[Stillinger-Weber (force field)] ZnHgSSe (P3m1), -1.5% biaxial strain in the (10-10) plane: volume = 23.6 Å3/atom
[HSEsol] NiGeF4 (Pmn21): net spin moment = 0.33 μB per atom
[WC] FeCoSn (P63/mmc): near-Fermi-level density of states (DOS, window half-width ≈ 0.2 eV) = 1.217 states/eV per atom, spin polarization around the Fermi energy = -56.44 %, maximum local spin moment = 2.384 Bohr magnetons
[rMS-RPBEl] Nb4Ge3 (I4/mmm): near-Fermi-level density of states (DOS, window half-width ≈ 0.2 eV) = 0.599 states/eV per atom
[SOGGA11] C10H6O6 (C2/c), 6 GPa: direction-averaged hole mass m_h (harmonic mean) = 1.841 m₀
[HSE12s] HfNi2Al5 (I4/mmm), (001) biaxial strain, ε = -1.5%: near-Fermi-level density of states (DOS, window half-width ≈ 0.2 eV) = 0.214 states/eV per atom
[r²SCAN+rVV10] Ge3SiC4 (P-6m2), -2% uniaxial deformation along [11-20]: computed E_g^dir = 1.765 eV
[PBEsol] Sc4PdPt2Ga (R-3m), -1.5% uniaxial strain along [0001]: volume = 17.5 Å3/atom
[PET-MAD-S 1.6 (machine-learned potential)] LiAg2TaSe4 (I-4): E_f = -0.67 eV per atom
[PBEsol] K2ScRuO6 (Fm-3m): lowest zone-centre optic mode frequency (negative when imaginary) = 142.9 cm^-1
[HSE06] SrNb2Se6 (P-31m): E_f = -1.03 eV per atom
[vdW-DF-C09] YAlCO (R-3m), -2.4% uniaxial strain along [11-20]: electron effective mass m* = 0.36 m₀